Calculated properties

At the OFR2 level, a neutral Ga-on-In antisite (site 1 of 3) in In3Ga3SeTe5 (Cm) (36-atom cell, from the pure elements) (remark: doubtful: it includes the strain energy of another functional's geometry) shows a formation enthalpy of 0.05 eV. At the PBEsol+DMFT level, Fe3InSnPb (Amm2) shows a computed band gap of 0.00 eV. At the SevenNet-l3i5 (machine-learned potential) level, MnFe3PdNi5 (Pmm2) shows a formation energy of -0.07 eV/atom. According to r²SCAN, a neutral H interstitial in RuO2 (P42/mnm) (24-atom cell, O-rich) (remark: doubtful: it includes the strain energy of another functional's geometry) has a formation enthalpy of -0.14 eV.